{"compound": "InGaZnO4 in the amorphous phase", "system": "O atom (bonded to 1 In and 2 Ga; 2.71 Å from the defect) at an O vacancy holding one H (charge +1; as H on metal; the missing O was bonded to 1 In, 2 Ga and 1 Zn; nearest metals Ga at 1.9 Å, Zn at 2.1 Å, In at 2.3 Å, Ga at 2.5 Å and Ga at 2.9 Å)", "method": "r²SCAN", "remark": "such values missed their lab check; a learned potential made the glass", "¹⁷O quadrupolar coupling constant C_Q [MHz]": 5.44, "electric field gradient asymmetry parameter": 0.34}